DFT results

| Crystal | Symmetry | Case | Functional | Remark | Result | experimental value |
|---|---|---|---|---|---|---|
| Cu4Ca2Te3Se | Cm, monoclinic | at 3 GPa | rev-vdW-DF2 | - | cell volume per atom 21.9 Å^3/atom | - |
| Ba2AuP | Fm-3m | - | DFT-LDA | - | electron band mass 0.14 m_e | - |
| NiYB2 | Amm2, orthorhombic | - | HSE | without LO-TO splitting | highest Γ-point phonon frequency 1038 cm⁻¹ | - |
| TlBaO6I | P312, trigonal | - | SevenNet-0 (machine-learned potential) | - | lowest optical phonon frequency at Γ (imaginary shown as negative) 64.33 cm⁻¹ | - |
| VMoSe3Te | P3m1 | - | r2SCAN+D3(BJ) | - | cell volume per atom 21.6 Å^3/atom | - |
| PbSi5 | C2/m, monoclinic | +2.4% biaxial strain in the (001) plane, other dimensions held | r²SCAN | without LO-TO splitting | highest Γ-point phonon frequency 479 cm⁻¹ | - |
| ordered Ta0.5Nb0.5Mo2 | P-3m1, trigonal | - | SCAN+rVV10 | - | cell volume per atom 16.1 Å^3/atom | - |
| BiTlNa2I3Br3 | P1, triclinic | - | GGA-PBEsol | - | K0 14 GPa | - |
| Fe6CoNi2Si3 | Imm2 | - | HSE12 | - | magnetization M 1.42 μB per atom | - |
| ZnSe | P6222 | - | vdW-DF3-opt1 | - | calculated energy gap 0.52 eV | ZnSe (F-43m): band gap = 2.67 eV (300 K, direct) |
| Al2Ga3InN6 | C222, orthorhombic | - | GGA-PBEsol | without LO-TO splitting | highest Γ-point phonon frequency 709 cm⁻¹ | - |
| TiIrRhIn | I-4m2 | +0.5% biaxial strain in the (001) plane | PET-OMAD-S (machine-learned potential) | - | lowest optical phonon frequency at Γ (imaginary shown as negative) 137.1 cm⁻¹ | - |
| CuFe2Ca3O6 | C2/m, monoclinic | - | PET-OMat-S (machine-learned potential) | - | cell volume per atom 12.5 Å^3/atom | - |
| AgCuGeS2Te | Cm, monoclinic | +3% biaxial strain in the (010) plane, other dimensions held | r²SCAN | - | lowest optical phonon frequency at Γ (imaginary shown as negative) 40.09 cm⁻¹ | - |
| LiAu3Y4 | P4/mmm, tetragonal | - | HSE12s | - | near-Fermi-level density of states (DOS, window half-width ≈ 0.2 eV) 0.497 states/eV per atom | - |
| Na2Mg2SbAs | P4/nmm | 2 + 2 superlattice | GGA-PBEsol | doubtful | mean clamped-ion dielectric constant 9.193; mean κ_lat (T = 300 K) 1.722 W/m-K; phonon thermal conductivity perpendicular to the c-axis at 300 K 2.142 W/m-K; lattice thermal conductivity κL along c at 300 K 0.884 W/m-K; isotropic average of the lattice thermal conductivity tensor at 300 K in the absence of isotopic disorder 1.772 W/m-K; directionally averaged long-wavelength refractive index 3.032 | - |